{"formula": "ordered Si0.5Sn0.5", "sg": "P1", "case": "point defect N(Sn) (next to 2 Si and 2 Sn), 1-in-16 replacement", "xc": "optB88-vdW", "remark": "doubtful: it includes the strain energy of another functional's geometry", "substitution energy E_sub [eV]": -0.12}
{"formula": "Ba4BiSe2", "sg": "I41/amd", "case": "I substituting for Se, 1 in 8", "xc": "r2SCAN+SOC", "remark": "doubtful: it includes the strain energy of another functional's geometry", "substitution energy E_sub [eV]": 1.44}
{"formula": "hafnium zirconium chromium nitride Hf2Zr3CrN6", "sg": "P-3m1", "case": "vanadium incorporated on the Hf sublattice, 1-in-6 replacement", "xc": "DFT-PBEsol", "remark": "doubtful: two programs disagree under PBEsol", "substitution energy E_sub [eV]": 1.95}
{"formula": "Ru-Rh-Co-Al compound Ru2RhCoAl4", "sg": "R3m", "case": "point defect Cu(Ru) (8-fold site), 1-in-8 replacement", "xc": "SevenNet-l3i5 (machine-learned potential)", "substitution energy E_sub [eV]": 0.68}
{"formula": "SnGe8C", "sg": "Cm", "case": "point defect Al(Ge) (site 4 of 8), 1-in-24 replacement", "xc": "DFT-PBEsol", "substitution energy E_sub [eV]": 0.32}
{"formula": "scandium germanide Sc4Ge3", "sg": "I-43d", "case": "point defect Si(Ge), 1-in-12 replacement", "xc": "PET-OMat-S (machine-learned potential)", "substitution energy E_sub [eV]": 0.29}
{"formula": "majindeite (Mo3Mg2O8)", "case": "point defect Cu(Mg) (6-fold site), 1-in-4 replacement", "xc": "DFT-HSE06", "remark": "doubtful: it includes the strain energy of another functional's geometry", "substitution energy E_sub [eV]": 5.65}
{"formula": "Ca-Pd-Al compound Ca2PdAl3", "sg": "R-3m", "case": "point defect In(Al), 1-in-12 replacement", "xc": "DFT-HSE06", "substitution energy E_sub [eV]": 0.04}